Computed values

Ga$_3$PBi$_2$ (100) (Imm2), 8.5 Å film | PBEsol | ionization energy: 4.4 eV
BiSbSeTe$_2$ (Pm), two-dimensional crystal, 2 layers | PBE+D3(BJ) (remark: doubtful) | ionization energy: 5.4 eV
Cs$_2$NaBr$_3$ (11-20) (P-3m1), 9.5 Å film | PBEsol | ionization energy: 5.5 eV
cristobalite-type aluminum phosphate (100) (I-4), 5.1 Å film | PBE | ionization energy: 8.4 eV
Ga3AsSb2 (P3m1), (11-20) surface, 8.5 Å film | PBEsol | ionization energy: 4.7 eV
B$_3$As$_2$Sb (11-20) (P3m1), 3.5 Å film | PW91 | ionization energy: 5.2 eV
ordered Hf$_{0.5}$Zr$_{0.5}$S$_2$ (C2/m), two-dimensional crystal, 2 layers | LDA | ionization energy: 6.6 eV
alpha-PbO2-type germanium dioxide (100), 8.7 Å film | PBEsol | ionization energy: 8.4 eV